Q: What does PBE give for ordered Si1.5Ge1.5N4 [Pm, monoclinic] (remark: doubtful: it includes the strain energy of another functional's geometry)?
A: The enthalpy of formation is -0.47 eV atom⁻¹.

Q: What does PBEsol give for Zr substituting for Hf in HfTiSi2 [P21/m] (under +3% of biaxial strain in the (100) plane (on the ordered crystal's own axes), 25% Zr)?
A: The density of states within about 0.4 eV of the Fermi energy is 0.411 states/eV per atom.

Task: estimate the PBE result for the (11-20) face of Pb3SeTe2 [P-3m1, trigonal] (4.6 Å thick layer).
Answer: EA 3.55 eV

Measurements on SiO2 (quartz, P3121) find a mean surface energy of 0.78 J/m² (powder).
Q: What does PBE give for the (0001) face of alpha-quartz SiO2 (16.4 Å thick layer) (remark: doubtful: it includes the strain energy of another functional's geometry)?
A: The surface energy σ is 2.29 J/m2.

Q: What does LDA give for GaAlPSb [R3m]?
A: The electron effective mass m* is 0.14 m_0.

Q: What does PBEsol give for a neutral Zr monovacancy (4-fold site) in ordered Hf0.25Zr0.5Ti0.25O2 [I-4, tetragonal] (relative to the pure elements, supercell of 24 atoms)?
A: The defect formation energy is 15.05 eV.

Q: What does LDA give for a 2D form of Hf3S5Se?
A: The EA is 5.38 eV.

Q: What does PET-MAD-S 1.6 (machine-learned potential) give for a Ge-on-Si substitution in Mn5Si3-type Y5Si3 (1 in every 12 substituted)?
A: The substitutional energy is -0.38 eV.

Task: estimate the PW91 result for a slab model of the (001) surface of Ni2Cu3 (roughly 13 Å in thickness, corresponding to a {110} face of the cubic parent) (remark: doubtful).
Answer: electron work function 4.57 eV

Task: estimate the PBE result for a Ga-on-Zn substitution in ordered Cd0.5Zn0.5Se0.5Te0.5 [R3m, rhombohedral] (1 in every 7 substituted) (remark: doubtful: it includes the strain energy of another functional's geometry).
Answer: substitutional energy 0.66 eV

Task: estimate the LDA result for the (001) face of cubic ZrN (11.5 Å thick layer).
Answer: density of states within about 0.2 eV of the Fermi energy 0.352 states/eV per atom

Q: What does PBEsol give for GaBSb2 [P3m1]?
A: The unit cell dimension a is 3.966 angstrom and the cell length c is 13.36 angstrom.

Q: What does PBEsol give for a neutral B interstitial in Pt [Fm-3m, cubic] (supercell of 27 atoms) (remark: doubtful)?
A: The density of states within about 0.4 eV of the Fermi energy is 1.350 states/eV per atom.

Q: What does LDA give for HfTaC2 [P-4m2, tetragonal]?
A: The incompressibility is 215 GPa.

Q: What does r²SCAN give for an Au-on-Li substitution in LiAl [I41/amd, tetragonal] (-0.75% biaxial strain in the (001) plane, 1/16 doping) (remark: doubtful: it includes the strain energy of another functional's geometry)?
A: The substitutional energy is -0.25 eV.

Q: What does PBE give for CoPtSi4 [R-3m, rhombohedral]?
A: The cell volume per atom is 14.5 A^3/atom.